compound; method; remark; specific grain boundary energy [J m-2]
asymmetric 10.9° tilt grain boundary about [0001], (1 -2 1 0)/(1 -3 2 0) in hcp Ru; PBEsol; "not checked against measurements; a lower structure may exist"; 1.63